DFT results

Within r2SCAN+SOC, Sb₃SeBr₇ [No. 156] is found to have a r²SCAN bandgap including SOC of 1.83 eV. HfGeCl₆ [No. 163] was studied in r2SCAN+SOC, where its r²SCAN bandgap including SOC equals 3.49 eV.